We ran r²SCAN on ScCu5 [P6/mmm] and found that its unit-cell edge length a is 4.842 angstrom and its lattice parameter c is 4.039 angstrom.